Calculated properties

r2SCAN meta-GGA gives InPtMg (F-43m, #216) a lattice constant a of 6.320 Å, a density of 8.795 g/cm³, a mean distance to the nearest neighbour of 2.736 Å and a mean distance from Mg to its 4 nearest neighbours of 2.736 Å.
SCAN+rVV10 gives CrB-type manganese monoboride a density of states within about 0.2 eV of the Fermi level of 0.304 states/eV per atom, a mean Fermi velocity of 3.322 10⁵ m/s, a spin polarisation near the Fermi level of 2.74 % and a largest spin moment on one atom of 2.245 μB.